DFT results

Calculations on niobium substituting for antimony (Nb_Sb) in stibnite Sb2S3 (space group Pnma) (Wyckoff position 4c, coordinated by 5 S at an average distance of 2.70 Å) with DD-RSH-CAM yield a dNN(Nb–S) at q = +2 of 2.32 Å, a Δr(Nb) from the lattice site, q = +2 of 0.18 Å, a dNN(Nb–S) at q = +1 of 2.43 Å, a Δr(Nb) from the lattice site, q = +1 of 0.15 Å, a dNN(Nb–S) at q = 0 of 2.49 Å and a Δr(Nb) from the lattice site, q = 0 of 0.22 Å.